Simulation summary

compound, space group, functional, result, observed
CuAlGeSe4, No. 82, r2SCANh, calculated least direct gap 2.10 eV; calculated band gap with spin-orbit coupling 1.97 eV; density 4.87 g/cm³; energy above competing phases 2 meV/atom, "CuAlGeSe4 (tetragonal): band gap 2.25 eV, density 4.75 g/cm³"
Pd7Ga, Fm-3m, DFT-r2SCAN, volume 14.8 Å³/atom, -